Task: estimate the DFT-HSE06 result for ZrPtSi3 (P2/m, #10).
Answer: theoretical band gap 0.00 eV